First-principles data

BaPt2P3 in P2_1/c, monoclinic / DFT (PBEsol) / calculated gap between filled and empty levels 0.057 eV
Hf4NbMoC4N2 in C2, monoclinic / PET-MAD-S 1.6 (machine-learned potential) / volume 11.6 Å³ per atom
Heusler MgPd2Sb(110) slab, slab thickness = 9.1 Å / WC (remark: doubtful) / density of states within about 0.2 eV of the Fermi level 0.339 states/eV per atom
Y3Zr2N4 in P-3m1, trigonal, Nb_Zr, site fraction 1/8 / MS-PBEl (remark: doubtful: it includes the strain energy of another functional's geometry) / substitution energy 1.62 eV